compound	space group	system	method	computed band gap Eg [eV]
(110) Ca2Zn3Ge surface	Pmc21	11.4 Å film	HISS	0.0
(010) CsLiCdO2 surface	P-1	22.5 Å film	HSE06 hybrid DFT	2.6